DFT results

According to r²SCAN, the recoil ejection of SiHCl2 from the surface of H-passivated Si(110) (initially one H per top-layer Si) with HCl added at a coverage of 1.6 nm⁻² (surface-normal impulse toward the vacuum on all of SiHCl2, linked to the slab by 1 Si–Si bond, its Si located 1.09 Å below the uppermost atom, 1.25 nm² cell at 0 K) has a length of its Si-Si bond to the surface (before the kick) of 2.36 Å, a mean Si-Cl bond length within the group (before the kick) of 2.06 Å, a Si-H bond length within the group (before the kick) of 1.48 Å and a total Bader charge of the group (before the kick) of -0.25 e.